{"compound": "tetragonal perovskite barium titanate", "system": "Br-on-O substitution (Br_O), lattice site of multiplicity 1 and Wyckoff letter b, bonded to 2 Ti, bond lengths averaging 2.05 Å", "method": "DD-RSH-CAM", "remark": "the perfect host is probably unstable at 0 K", "d_min(Br–Ti), q = +1 [Å]": 2.45, "displacement of Br from the lattice site in charge state +1 [Å]": 0.11, "d_min(Br–Ti), q = 0 [Å]": 2.44, "displacement of Br from the lattice site in charge state 0 [Å]": 0.12}